Computed values

1. a-In-Zn-O (cation ratio In:Zn = 1:1), Zn atom (bonded to 4 O; 3.57 Å from the defect) at an O vacancy holding one H (charge +1; as H on metal; the missing O was bonded to 2 In and 2 Zn; nearest metals Zn at 1.9 Å, In at 2.1 Å, In at 2.2 Å, Zn at 2.3 Å and Zn at 3.0 Å): DFT (r2SCAN) (remark: not checked against measurements; a learned potential made the glass; without the cell's charged background, about 0.2 eV higher per unit of positive charge; with the core hole its sign may differ) ΔE_B(Zn 1s, initial state) with respect to the pristine-film Zn average 0.02 eV, initial-state contribution to the Zn 1s binding energy shift, referenced to the same atom with no defect present 0.04 eV
2. a-Ga-Zn-O (cation ratio Ga:Zn = 1:2), O atom (bonded to 2 Ga and 1 Zn at 1.86 to 2.03 Å), quenched structure 6, no defects: LAK on r2SCAN geometries (remark: such values missed their lab check; a learned potential made the glass) NQCC C_Q for ¹⁷O 5.34 MHz
3. the reaction CH3CH(CH3)OH* → CH3C(CH3)OH* + H* on Ru(0001) precovered with 1.3 hfac per nm², 1.59 nm² cell, hfac: hexafluoroacetylacetonate: r2SCAN+rVV10//rev-vdW-DF2 (remark: the same calculation in rev-vdW-DF2 missed its lab check on clean surfaces' barriers) activation energy (E_a) relative to the adsorbed reactant state 0.85 eV
4. clean rutile TiO2 (110) surface, ordered monolayer of the thiol C11H25NS (R-SH → RS* + H*, R = 11-aminoundecyl, H* on a surface anion), packing density 3.49 molecules/nm², 2 per supercell: optB88-vdW on rev-vdW-DF2 geometries (remark: this kind of calculation missed its lab check; sensitive to the slab's thickness; such changes were mostly too negative; protons moved, so the layer isn't quite the equation's product) Φ_coated − Φ_uncoated (step in E_vac at zero band bending) -1.33 eV
5. cubic diamond (C), Co on a lattice site, charge 0, spin 1/2, about C2v symmetry, nucleus: C with 4 C at 1.52 to 1.55 Å, 3.91 Å from the atom with the most spin, mean of 2 alike: r2SCAN on HSE06 geometries (remark: in a test radical the isotropic part was over 25% off the all-electron value) isotropic HFCC for ¹³C 27.7 MHz, ¹³C anisotropic hyperfine parameter b (A∥ = a + 2b) 3.17 MHz
6. Pt(CH2CHCH2)2 + HI → Pt(CH2CHCH2)I + CH3CHCH2 (gas-phase protonolysis): transition-state theory with Eckart tunneling on ωB97M-V//ωB97X-D3(BJ) (remark: this method missed its lab check on rates) base-10 logarithm of the limiting high-pressure rate constant k_∞ in cm³ molecule⁻¹ s⁻¹ at 100 °C -18.0, base-10 logarithm of the limiting high-pressure rate constant k_∞ in cm³ molecule⁻¹ s⁻¹ at 200 °C -17.0, base-10 logarithm of the limiting high-pressure rate constant k_∞ in cm³ molecule⁻¹ s⁻¹ at 300 °C -16.3, base-10 logarithm of the limiting high-pressure rate constant k_∞ in cm³ molecule⁻¹ s⁻¹ at 400 °C -15.8
7. m-HfO2, defect pair of Sc replacing Hf and Sc replacing Hf, charge 0, atom: Sc with 6 O at 2.06 to 2.25 Å, part of the defect: r2SCAN ΔSCF (remark: such values missed their lab check, which had only other elements) Sc 2p BE shift referenced to the scandium-on-hafnium defect with charge -1 0.29 eV, Sc 2p initial-state CLS vs. Sc_Hf (q = -1) 0.30 eV, Sc 2p XPS shift due to final-state effects (referenced to scandium substituting for hafnium in the -1 charge state) -0.01 eV
8. AlHI2* on Al-terminated D0₂₃ (tI16) ZrAl3(110): rev-vdW-DF2 ΔE_ZPE,ads 0.02 eV, adsorbate net charge from Bader charge analysis -1.20 e, ΔΦ upon adsorption (1 adsorbate per 1.47 nm²) 0.21 eV, highest harmonic vibrational frequency of the adsorbate 1279 cm^-1
9. conversion of H2O and Zr(OH)3(OSiF3) to SiF3(OH) and Zr(OH)4 in an aqueous medium, undissociated solutes at 1 mol L⁻¹ in pure water, no explicit solvent molecules: ωB97M-V/SMD//B3LYP-D4 (remark: checked against only a few measurements) ΔG at 25 °C 25.9 kJ mol⁻¹, electronic energy of reaction 49.6 kJ mol⁻¹
10. TaN (space group P-6m2), Cr replacing Ta: RPBE on r2SCAN geometries (remark: not checked against measurements) heat of solution of chromium (references: bulk Cr and bulk Ta) 1.86 eV
11. gas-phase protolysis Rh(acac)(cod) + HN(CH3)2 → Rh(N(CH3)2)(cod) + Hacac, Hacac: acetylacetone (enol), acac: acetylacetonate, cod: 1,5-cyclooctadiene: ωB97M-V//ωB97X-D3(BJ) (remark: this method missed its lab check on transition metals' reaction enthalpies) ΔH_r(T = 298 K) 161.0 kJ mol⁻¹, Gibbs free energy of the products relative to the reactants at 100 °C and 1 bar 151.8 kJ mol⁻¹, Gibbs free energy of the products relative to the reactants at 200 °C and 1 bar 149.2 kJ mol⁻¹, Gibbs free energy of the products relative to the reactants at 300 °C and 1 bar 146.6 kJ mol⁻¹, Gibbs free energy of the products relative to the reactants at 400 °C and 1 bar 143.8 kJ mol⁻¹
12. WS2, tungsten recoil atom, 2H, atom with 6 S neighbours, 150-atom supercell, 0 K, lattice constants from r2SCAN+rVV10, PKA direction ≈3° from [10-10], 65° from the direction to a bonded neighbour, path passing 1.4 Å from the W atom 2.8 Å along it, one MD run with a 35.7 eV PKA: r2SCAN molecular dynamics final count of defect atoms (interstitials + shifted atoms + antisites) 2, number of atoms relocated to another lattice site of their own species 1, final PKA distance d_final from its starting site 3.4 Å
13. initially bare rutile GeO2(110), after replacing 0.9 O per nm² by S, reaction O(surface) + 1/2 S2(g) → S(surface) + 1/2 O2(g), 1.07 nm² surface cell: rev-vdW-DF2//r2SCAN+rVV10 (remark: not checked against measurements; sensitive to the slab's thickness) average reaction energy from zero to this coverage 1.61 eV
14. cyclo[CH(CH2CH3)CH2CH2CH2CH2](ads) on Ir(100): r2SCAN+rVV10//rev-vdW-DF2 (remark: the same calculation in rev-vdW-DF2 missed its lab check on binding energies) harmonic Gibbs free energy of adsorption at 10 Pa and 200 °C 0.05 eV, harmonic Gibbs free energy of adsorption at 10 Pa and 300 °C 0.31 eV, harmonic Gibbs free energy of adsorption at 10 Pa and 400 °C 0.57 eV
15. amorphous oxide with a metal composition of In:Ga:Zn = 1:4:1, O atom (bonded to 1 In and 3 Ga; 3.99 Å from the defect) at interstitial H (charge -1; as a hydroxyl; nearest metals Zn at 2.4 Å, Ga at 2.5 Å, Zn at 2.6 Å, Ga at 2.6 Å and In at 3.1 Å): LAK on r2SCAN geometries (remark: such values missed their lab check; a learned potential made the glass; metals trap two of the electrons, and in HSE06 such forms are almost never as stable as charge +1; includes a lasting rearrangement of the glass) NQCC C_Q for ¹⁷O -2.15 MHz
16. ZrSiO4 (space group I41/amd), P on Si's site next to interstitial H, in its lowest form at each charge: hybrid DFT (HSE06) (remark: not checked against measurements) ΔE^f (q = -2, E_F = E_v, hydrostatic, ΔV/V_0 = +1.5%) -204 meV, formation energy at -2% (001) biaxial strain relative to the unstrained crystal, charge state -2, Fermi level at the valence band maximum 21 meV, formation energy at +2% (001) biaxial strain relative to the unstrained crystal, charge state -2, Fermi level at the valence band maximum -119 meV, ΔE_form (-1% strain, uniaxial stress ∥ [100], q = -2, E_F at VBM, most stable orientation) -6 meV, ΔE_form (+1% strain, uniaxial stress ∥ [100], q = -2, E_F at VBM, most stable orientation) -28 meV
17. single hafnium atom on the (100) face of palladium: RPBE (remark: the same calculation in r2SCAN+rVV10 missed its lab check on barriers; the program warned about an electronic state; the slab's magnetism may be an artefact) minimum activation energy for surface diffusion by hopping 1.325 eV, barrier for replacement of a surface-layer atom by the adatom (exchange process) 0.371 eV
18. β-Ga2O3, Cd replacing Ga, octahedral Ga site, -1 charge state, free-carrier scattering neglected, defect concentration 1×10²⁰ cm⁻³, directionally averaged: HSE06 (partly with r2SCAN force constants) + T-matrix and Boltzmann transport (remark: the same calculation in r2SCAN missed its lab check on dopants that give free carriers; the defect's scattering is probably a little low) LTC at 300 K with the defect modelled solely by changes in interatomic force constants 14.6 W/mK
19. adsorbed Ni3 cluster on fully H-capped 4H-SiC(0001) (one Si–H bond per top-layer Si), putative ground state, reactive adsorption included: rev-vdW-DF2 (remark: the same calculation in r2SCAN+rVV10 missed its lab check; it reacts with the surface, and a lower structure may well be missing; the program warned about an electronic state) average energy per atom needed to remove all atoms of the cluster from the surface to vacuum as free atoms 3.42 eV
20. wurtzite ZnO, Os replacing Zn, +1 charge state, S = 3/2, symmetry close to Cs: r2SCAN on HSE06 geometries (remark: the ground state is unsure) sum of O atomic spin populations 0.75 electrons, sum of Os atomic spin populations 2.10 electrons, sum of Zn atomic spin populations 0.14 electrons
21. ZrN (space group Fm-3m), randomly placed Ta atoms on Zr sites, 12.0 per 100 lattice sites, or 24% of the Zr sites: DFT (PBEsol) minimum interatomic distance r_min for Ta-Ta pairs 3.05 Å, d_min(Ta–Zr) 3.08 Å, d_min(Ta–N) 2.15 Å, minimum interatomic distance r_min for Zr-Zr pairs 3.13 Å, d_min(Zr–N) 2.22 Å, minimum interatomic distance r_min for N-N pairs 2.97 Å
22. a-In-Ga-O (cation ratio In:Ga = 2:1), O atom (bonded to 3 Ga; 3.09 Å from the defect) at an O vacancy (charge 0; the missing O was bonded to 2 In and 2 Ga; nearest metals Ga at 1.6 Å, Ga at 1.7 Å, In at 2.6 Å, In at 2.8 Å and Ga at 3.4 Å): HSE06 on r2SCAN geometries (remark: such values missed their lab check; a learned potential made the glass; includes a lasting rearrangement of the glass) NQCC C_Q for ¹⁷O 6.79 MHz
23. ordered Hf0.5Zr0.5O2 (space group Pc), defect pair of Sc replacing Hf and Y replacing Hf, polar orthorhombic phase, Hf and Zr in alternate (001) planes, charge -1, spin 1/2, about C1 symmetry, nucleus: Sc with 7 O at 2.05 to 2.32 Å, part of the defect, 2.05 Å from the atom with the most spin: hybrid DFT (HSE06) (remark: this charge is never the stable one) Voronoi spin population of the atom -0.017 electrons, net s-electron spin within the atom's projector augmented-wave sphere -0.002 electrons, integrated p spin density inside the atomic PAW sphere -0.003 electrons, d-orbital spin population in the atom's PAW sphere -0.017 electrons
24. zincblende ZnTe, interstitial Pt: r2SCAN+rVV10 (remark: the spin is unsure; a lower state may be missing) number of singly occupied orbitals in the +1 charge state 1, number of singly occupied orbitals in the 0 charge state 0.0, number of singly occupied orbitals in the -1 charge state 1, number of singly occupied orbitals in the -2 charge state 0.0, μ_Pt in the PAW sphere at defect charge state q = +1 0.18 μ_B, μ_Pt in the PAW sphere at defect charge state q = -1 0.17 μ_B